When a neutral vacancy on the W sublattice (V$_{\mathrm{W}}$) (next to 4 Mo, 2 Ta and 2 W) in Ta$_{4}$W$_{3}$Mo$_{4}$ (C2/m) (44-atom cell) is calculated with r2SCAN meta-GGA, the mean outward shift of the defect site's first shell of neighbours is -0.042 Å and the largest shift of a host atom is 0.121 Å. We ran r2SCAN meta-GGA on neutral Zn on the Ga site (Zn$_{\mathrm{Ga}}$) in Zn$_{3}$GaO$_{4}$ (I-42m) (32-atom cell) and found that its mean outward shift of the defect site's first shell of neighbours is 0.094 Å and its largest shift of a host atom is 0.095 Å. We ran r2SCAN meta-GGA on a neutral vacancy on the As sublattice (V$_{\mathrm{As}}$) (next to 2 Cd and 6 Zn) in CsCdZn$_{3}$As$_{3}$ (Pmm2) (32-atom cell) and found that its mean outward shift of the defect site's first shell of neighbours is -0.291 Å and its largest shift of a host atom is 0.716 Å. When a neutral vacancy on the Pt sublattice (V$_{\mathrm{Pt}}$) (site 2 of 4) in NbPt$_{9}$Zn$_{2}$ (P4/mmm) (24-atom cell) is calculated with r2SCAN meta-GGA, the mean outward shift of the defect site's first shell of neighbours is -0.053 Å and the largest shift of a host atom is 0.154 Å. When a neutral vacancy on the Y sublattice (V$_{\mathrm{Y}}$) in Y$_{3}$PdZn$_{3}$Si$_{2}$ (P31m) (27-atom cell) is calculated with r2SCAN meta-GGA, the mean outward shift of the defect site's first shell of neighbours is -0.036 Å and the largest shift of a host atom is 0.084 Å. We ran r2SCAN meta-GGA on a neutral B vacancy in HfRh3B (Pm-3m) (35-atom cell) and found that its mean outward shift of the defect site's first shell of neighbours is -0.072 Å and its largest shift of a host atom is 0.122 Å. We ran r2SCAN meta-GGA on a neutral Mg vacancy (site 1 of 2) in Mg5Pd4In4 (P-1) (26-atom cell) and found that its mean outward shift of the defect site's first shell of neighbours is -0.039 Å and its largest shift of a host atom is 1.534 Å. We ran r2SCAN meta-GGA on a neutral In vacancy (site 2 of 8) in In8N5P3 (Pm) (32-atom cell) (remark: doubtful: a label or description may not fit the structure that was computed) and found that its mean outward shift of the defect site's first shell of neighbours is -0.028 Å and its largest shift of a host atom is 3.161 Å. We ran r2SCAN meta-GGA on a neutral Se vacancy (site 4 of 6) in MgZnSe2 (P3m1) (36-atom cell) and found that its mean outward shift of the defect site's first shell of neighbours is -0.290 Å and its largest shift of a host atom is 0.328 Å. We ran r2SCAN meta-GGA on a neutral Ba vacancy in BaSr2S3 (P-3m1) (24-atom cell) and found that its mean outward shift of the defect site's first shell of neighbours is 0.131 Å and its largest shift of a host atom is 0.132 Å. When a neutral vacancy on the Nb sublattice (V$_{\mathrm{Nb}}$) (site 1 of 4) in TiNb$_{4}$TaC$_{6}$ (P1) (36-atom cell) is calculated with r2SCAN meta-GGA, the mean outward shift of the defect site's first shell of neighbours is 0.043 Å and the largest shift of a host atom is 0.136 Å. When a neutral vacancy on the In sublattice (V$_{\mathrm{In}}$) in K$_{3}$InBr$_{4}$ (I4/mmm) (32-atom cell) is calculated with HSE06 hybrid DFT, the mean outward shift of the defect site's first shell of neighbours is 0.327 Å and the largest shift of a host atom is 0.428 Å. We ran r2SCAN meta-GGA on a neutral vacancy on the Nb sublattice (V$_{\mathrm{Nb}}$) (next to 4 Mo and 4 Nb) in Nb$_{2}$WMo (F-43m) (32-atom cell) and found that its mean outward shift of the defect site's first shell of neighbours is -0.075 Å and its largest shift of a host atom is 0.126 Å. When a neutral vacancy on the N sublattice (V$_{\mathrm{N}}$) (site 2 of 6) in Ga$_{3}$Al$_{4}$BN$_{8}$ (Cm) (48-atom cell) is calculated with HSE06 hybrid DFT, the mean outward shift of the defect site's first shell of neighbours is 0.523 Å and the largest shift of a host atom is 0.523 Å. When a neutral vacancy on the Be sublattice (V$_{\mathrm{Be}}$) (site 1 of 2) in hexagonal Laves phase Be$_{2}$W (36-atom cell) is calculated with r2SCAN meta-GGA, the mean outward shift of the defect site's first shell of neighbours is 0.000 Å and the largest shift of a host atom is 0.012 Å. We ran r2SCAN meta-GGA on a neutral vacancy on the Ni sublattice (V$_{\mathrm{Ni}}$) (next to 6 Al, 4 Ni and 2 Ti) in TiMoNi$_{2}$Al$_{4}$ (Pmm2) (32-atom cell) and found that its mean outward shift of the defect site's first shell of neighbours is -0.012 Å and its largest shift of a host atom is 0.102 Å.